DFT results

HfWO4 (space group P-1, #2) | r²SCAN | atomic volume 11.6 Å3/atom
Rh3PtIn2Sb2 (space group Pm) | r2SCAN+rVV10 | atomic volume 18.7 Å3/atom
HfZr2Ta2Al2Si (space group Cmcm, #63) | r²SCAN | atomic volume 18.6 Å3/atom
ZnGe2P2 (space group P-4) | r2SCAN+rVV10 | atomic volume 20.3 Å3/atom